First-principles data

Crystal & Space group & Case & Functional & Remark & Result \\
\hline
Pt₃Cu₅ intermetallic & No. 99 & in the unit cell of Ni₃Cu₅ & DFT-PBEsol & - & theoretical band gap 0.00 eV \\
barium nickel oxide Ba₂NiO₄ & No. 227 & - & optB88-vdW & doubtful: it includes the strain energy of another functional's geometry & formation energy -1.78 eV/atom \\
CCr₃P & No. 63 & nonmagnetic calculation & rev-vdW-DF2 & - & density of states within about 0.4 eV of the Fermi level 1.036 states/eV per atom \\
2H-niobium diselenide & No. 194 & - & vdW-DF3-opt1 & - & density of states within about 0.2 eV of the Fermi level 0.962 states/eV per atom \\
MgZr3Ir2NiGa2 & Amm2 & - & DFT (LDA) & - & volume 16.4 Å³/atom \\
strontium titanium hydride SrTiH₄ & No. 166 & - & PET-MAD-S 1.6 (machine-learned potential) & - & bulk modulus 66 GPa \\
Cd₂HgS₂Se & No. 44 & - & vdW-DF & - & bulk modulus 45 GPa \\
Rb2NaCoH6 & P-3m1 & - & SevenNet-0 (machine-learned potential) & - & elastic constant C44 6.33 GPa; Poisson's ratio (Hill average) 0.248; longitudinal speed of sound in a polycrystal 2.725 km/s; transverse speed of sound in a polycrystal 1.577 km/s; elastic Debye temperature 206.2 K \\
Cu2SiSeS2 & Cc & - & DFT-PBEsol & - & formation energy -0.41 eV/atom \\
Bi₃SbSi₂Zn₂ & No. 5 & - & DFT (r2SCAN) & without LO-TO splitting & highest zone-center phonon frequency 315 cm-1 \\
PuB12 & Fm-3m & - & PBEsol+SOC & - & net magnetic moment 0.28 μB/atom \\
C₂LiO₆V & No. 148 & - & PET-OMat-S (machine-learned potential) & - & volume 9.7 Å³/atom \\